DFT results

According to rVV10, HfWSe4 (P-3m1) has a volume of 23.4 Å³/atom. At the MS2 level, PtAuAs₂ (P3̄m1) shows a volume of 18.7 Å³/atom. At the r2SCAN meta-GGA level, Ca₂PtAu (Amm2) (uniaxially strained by +1.2% along [100]) shows a volume of 23.9 Å³/atom. According to r2SCAN meta-GGA, Fe₆PtPdAg₂ (P4mm) has a volume of 13.9 Å³/atom. According to r2SCAN meta-GGA, ScTiZr₆ (P6̄m2) has a volume of 22.7 Å³/atom. According to r2SCAN+rVV10, HfSnSe4 (Imm2) has a volume of 26.2 Å³/atom. At the PET-OMat-S (machine-learned potential) level, In₂GeTe₄ (I4̄m2) shows a volume of 31.6 Å³/atom. At the DFT (PBEsol) level, SnSi5C6 (R3) (-1% uniaxial strain along [0001]) shows a volume of 11.1 Å³/atom.